Computed values

formula & symmetry & functional & density ρ [g/cm3] & E$_{coh}$ [eV per atom] \\
\hline
half-Heusler VRuSb & F-43m & r²SCAN & 8.39 & 4.82 \\